Simulation summary

5-layer WSe2 with AbA BcB AbA BaB AcA stacking, sites lettered from the bottom, anions in capitals by r²SCAN+rVV10 (remark: not checked against measurements) → mean electrostatic potential at layer 5's atoms minus layer 4's (from the bottom) -53.8 mV, electron transfer upward from layer 4 to layer 5 1.49 ×10¹² cm⁻²